Simulation summary

formula, space group, theory, mean electron mass [electron masses]
FrZnCrF6, "Imma, #74", r2SCAN+U, 2.70
NaAg2ThCl8, "P2/m, #10", r2SCAN+rVV10, 11.00